First-principles data

Q: What does LDA give for rhombohedral AlBN2 (R3m, rhombohedral) (at 1.5 GPa)?
A: The volume is 7.9 Å³/atom.

Q: What does HSE06 give for monoclinic Mn3PdPt2Ni6 (C2/m, monoclinic) (remark: doubtful: the cell isn't fully relaxed)?
A: The formation energy is -0.44 eV/atom.

Q: What does PBEsol+SOC give for trigonal CSi3Ge4 (P3m1, trigonal)?
A: The density of states within about 0.2 eV of the Fermi level is 0.102 states/eV per atom.

Q: What does GW (G0W0 from PBE) give for orthorhombic CsHO (Cmc2_1, orthorhombic) (-3% biaxial strain in the (001) plane)?
A: The calculated band gap is 6.09 eV.